PBEsol run on MoN₂Zr (P6̄m2, No. 187), +2% biaxial strain in the (10-10) plane finished: density of states within about 0.2 eV of the Fermi energy = 0.464 states/eV per atom, energy difference ΔE with respect to the unstrained lattice = 12.38 meV per atom, half-trace of the in-plane stress tensor (compression negative) = 9.353 GPa
PBEsol run on CdHg₄InSr₂ (R3̄m, No. 166), +1.6% uniaxial strain along [1-100], other dimensions held finished: density of states within about 0.2 eV of the Fermi energy = 0.447 states/eV per atom, energy difference ΔE with respect to the unstrained lattice = 1.050 meV per atom, uniaxial stress (+ tensile, − compressive) = 0.895 GPa
PBE run on FeNO₂Sr (P4/mmm, No. 123), +1% biaxial strain in the (001) plane finished: density of states within about 0.2 eV of the Fermi energy = 0.461 states/eV per atom, spin polarisation in the vicinity of the Fermi level = -13.06 %, maximum local spin moment = 2.053 μB, energy difference ΔE with respect to the unstrained lattice = 1.836 meV per atom, half-trace of the in-plane stress tensor (compression negative) = 2.583 GPa
LDA run on tetraindium tritelluride (R3̄m, No. 166) finished: density of states within about 0.2 eV of the Fermi energy = 0.472 states/eV per atom
SCAN run on FLi₂ (P3̄m1, No. 164), -0.8% uniaxial strain along [11-20] (remark: doubtful) finished: density of states within about 0.2 eV of the Fermi energy = 0.121 states/eV per atom
PBE run on CHf₂N₂V (P3m1, No. 156), on the lattice of Hf2ZrCN2 finished: density of states within about 0.2 eV of the Fermi energy = 0.454 states/eV per atom, directionally averaged bare plasma frequency = 3.614 eV, ab-plane unscreened plasma frequency = 4.290 eV, free-carrier plasma energy in the c direction = 1.545 eV, product of resistivity and electron mean free path, averaged over directions = 14.73 10⁻¹⁶ Ω m², in-plane ρ_0 × λ (⊥ c) = 10.63 10⁻¹⁶ Ω m²
PBEsol run on Al₂NbNi (I4̄m2, No. 119) finished: density of states within about 0.2 eV of the Fermi energy = 0.846 states/eV per atom, mean carrier speed at the Fermi energy = 2.901 10⁵ m/s
LDA run on MnFeNi6 (P4/mmm) finished: density of states within about 0.2 eV of the Fermi energy = 0.893 states/eV per atom, spin polarisation in the vicinity of the Fermi level = -17.19 %, maximum local spin moment = 2.950 μB